r²SCAN run on tetragonal MgHg₂(110) in P4/nmm finished: surface energy σ = 0.5 J/m^2
r²SCAN run on tetragonal Li₂Ti₃Pd₂AuIn₃(001) in I4̄m2 finished: surface energy σ = 1.7 J/m^2
r2SCAN+rVV10 run on tetragonal BiIn₂S₄(110) in P4/nnc finished: surface energy σ = 0.4 J/m^2
r2SCAN+rVV10 run on tetragonal Nb₅GeSb₂(100) in I4/mcm finished: surface energy σ = 2.0 J/m^2
r2SCAN+rVV10 run on rhombohedral ordered Sn₀.₄Ge₀.₆Te(112̄0) in R3m finished: surface energy σ = 0.4 J/m^2
r²SCAN run on cubic Mg₆GeO₈(211) in Fm3̄m finished: surface energy σ = 2.2 J/m^2
r²SCAN run on trigonal La₂AlI₃(0001) in P3̄m1 finished: surface energy σ = 0.0 J/m^2
r2SCAN+rVV10 run on tetragonal CsZnInAs₂(001) in I4̄m2 finished: surface energy σ = 0.4 J/m^2
r²SCAN run on hexagonal LuTaP₂(101̄2) in P6₃/mmc finished: surface energy σ = 1.8 J/m^2
r²SCAN run on Ca3Mg2Cu2As4 in P-3m1, (10-14) surface finished: surface energy σ = 0.9 J/m^2
PBEsol run on rhombohedral Sn₇Sb₂Te₂(011̄8) in R3̄m (remark: perhaps lowered by a distortion) finished: surface energy σ = 0.4 J/m^2
r2SCAN+rVV10 run on orthorhombic SiTeSe(100) in I2₁2₁2₁ finished: surface energy σ = 0.5 J/m^2